Calculated properties

According to r²SCAN+rVV10//rev-vdW-DF2, CH2 adsorbed on Mo(321) (remark: the same calculation in rev-vdW-DF2 missed its lab check) has an E_f (vs. CH₄(g), H₂(g)) of 0.26 eV.
At the r²SCAN+rVV10//rev-vdW-DF2 level, ring-C5 adsorbed on Rh(211) (ring-C5: a ring of bare carbon atoms) (remark: the same calculation in rev-vdW-DF2 missed its lab check; the surface itself rearranges; the slab's lower magnetic state isn't used) shows an E_f (vs. CH₄(g), H₂(g)) of 9.73 eV.